compound	symmetry	case	functional	cell spin magnetic moment [μB]	maximum atom-resolved spin moment [μB]
K2SrNiN6O12	Fm-3, cubic	neutral missing N atom, 44-atom cell	TASK	5	1.496
ReO2F3	P2_1/c, monoclinic	substitutional N impurity at the O site (site 2 of 2), 1 in 16	r²SCAN+rVV10	1	0.519